A neutral La vacancy in La2NiIn10 (I4/mmm) (26-atom cell, from the pure elements) was studied in r2SCAN+SOC (remark: doubtful), where its defect formation energy equals 2.22 eV. Within r²SCAN, neutral Zn on the Hg site (Zn_{Hg}) in HgZn₃STe₃ (Amm2, no. 38) (32-atom simulation cell, with respect to the elemental phases) is found to have a defect formation energy of -0.89 eV. Within r²SCAN, a neutral native S interstitial (Sᵢ) in ordered Mg₀.₅Hg₀.₅S (R3̄m, no. 166) (28-atom simulation cell, with respect to the elemental phases) is found to have a defect formation energy of 1.31 eV. A neutral Zr vacancy (4-fold site) in Zr5TaGe4 (P4/m) (30-atom cell, from the pure elements) was studied in LAK (remark: doubtful: it includes the strain energy of another functional's geometry), where its defect formation energy equals 2.83 eV.